formula	case	method	remark	log10 of the reactive sticking coefficient at 300 °C, neglecting site blocking by the layer
the reaction Ru(CH2CHCHCH2)(PhEt)* → Ru(CH2CHCHCH)(PhEt)* + H* on Ru(10-15) precovered with 5.9 CO per nm²	1.69 nm² cell, PhEt: ethylbenzene	harmonic transition-state theory on RPBE//rev-vdW-DF2	any barrier to entering the layer is left out; may be too fast, as any rise to the separated fragments isn't counted	-11.2
the reaction CH3CH(CH3)OH* → CH3C(CH3)OH* + H* on Mo(110) precovered with 10.7 O per nm²	1.12 nm² cell	harmonic transition-state theory on rev-vdW-DF2	this method missed its lab check on clean surfaces' barriers; the layer has a lower arrangement that the search missed; any barrier to entering the layer is left out; may be too fast, as any rise to the separated fragments isn't counted	-4.7
bond-breaking step CH3CHCH2* → CH2CHCH2* + hydrogen adatom on iridium (211) with a preadsorbed CO density of 7.3 nm⁻²	surface cell area 1.09 nm²	harmonic transition-state theory on rev-vdW-DF2	this method missed its lab check on clean surfaces' barriers; the layer has a lower arrangement that the search missed; the barrier may be too high, as the path starts above the reactants' lowest state; the layer rearranges into a higher form than its reference, and a lower one may exist; any barrier to entering the layer is left out	0.0